DFT results

| crystal | symmetry | case | theory | result | observed |
|---|---|---|---|---|---|
| SnHfSe4 | - | isolated sheet | DFT (PBE) | electronic DOS in a window of about ±0.4 eV centered on the Fermi energy 0.201 states/eV per atom | - |
| stishovite (SiO2) | P4_2/mnm, tetragonal | (001) slab, 6.7 Å thick layer | PBE+D3(BJ) | ionization potential 6.90 eV | SiO2 (amorphous): ionisation energy 9.4 eV |